Computed values

[vdW-DF2] Ag6Al(001) surface (space group C2/m), 12.6 Å film: electron work function = 4.20 eV
[r2SCAN meta-GGA] OI-HfO2: computed bandgap energy = 4.83 eV; vs expt.: HfO2 (phase not stated): band gap 6.0 eV (gate dielectric)